Calculated properties

Calculations on B2 GaNi with LDA yield a ρ of 9.30 g/cc, an energy relative to the most stable decomposition products of 39 meV per atom and a density of states at the Fermi level of 0.40 per eV per atom.
Calculations on Pt₅B₂ in C2/c with r2SCAN yield a formation energy from the elements of -0.19 eV per atom.
With RPBE, we obtain for the (001) surface of MgRhSn4 in I4/mcm a CO adsorption energy using the revised PBE functional of Hammer, Hansen and Nørskov of -0.39 eV.
With the study of adsorption in HSE06+D4 (starting from r²SCAN's structures), we obtain for the (20-1) surface of AgAuTe in C2/m an adsorption energy ΔE_O calculated with HSE06+D4 of 2.33 eV, an adsorption energy ΔE_S calculated with HSE06+D4 of 0.54 eV and a HSE06-D4 adsorption energy of O relative to that of S of 1.794 eV.
Calculations on Au₄Ag₄Ba₃ in Immm with r2SCAN yield a ρ of 9.51 g/cc, an energy relative to the most stable decomposition products of 42 meV per atom, a cohesive energy Ec of 3.33 eV per atom and a density of states at the Fermi level of 0.41 per eV per atom.
With r2SCAN, we obtain for PdDyGe in Imm2 a modulus of elasticity in shear of 51 GPa and a modulus of elasticity in tension of 132 GPa.
Calculations on TiScO in P4/nmm with r2SCAN yield a largest local moment of 0.59 Bohr magnetons, a μ_0M_s of 0.00 T, an absolute DOS spin polarization at EF of 0.00 % and an energy of the lowest non-ferromagnetic order relative to the ferromagnetic state of -32 meV per magnetic atom.
With r²SCAN+rVV10, we obtain for AuLaBaS₃ in Cmcm a magnetization M of 0.00 μB/atom.
Calculations on RhCu₂O₅ in C2/c with r2SCAN yield a largest local moment of 0.80 Bohr magnetons, a μ_0M_s of 0.00 T and an energy of the lowest non-ferromagnetic order relative to the ferromagnetic state of -50 meV per magnetic atom.
With r²SCAN+rVV10, we obtain for Zn₅Zr₃ in P4/mmm a magnetization M of 0.00 μB/atom.
With the study of adsorption in HSE06 (starting from r²SCAN's structures), we obtain for Heusler GaNbNi₂(110) in Fm3̄m a HSE06-calculated oxygen adsorption energy ΔE_O of -1.91 eV, a HSE06-calculated nitrogen adsorption energy ΔE_N of -2.05 eV and a nitrogen adsorption energy minus oxygen adsorption energy with the HSE06 hybrid functional of -0.142 eV.
Calculations on Ni₁₂Sc₂P₇(123̄1) in P6̄ with r2SCAN yield a DFT-r2SCAN adsorption energy of atomic fluorine of -1.628 eV.
With r²SCAN+rVV10, we obtain for TaZrN₂ in P4/mmm a modulus of elasticity in shear of 155 GPa and a modulus of elasticity in tension of 399 GPa.
With r2SCAN, we obtain for the (101) surface of Mg2AgGa3 in Cmcm a vacuum work function of 3.89 eV.
With HSE06, we obtain for B3 BeTe a calculated energy band gap of 2.71 eV. In experiments on it, the band gap is 2.8 eV (indirect).
Calculations on tetragonal BaCN₂ with HSE06 yield a calculated minimum direct band gap of 4.03 eV and a calculated energy gap including spin-orbit interaction of 3.83 eV.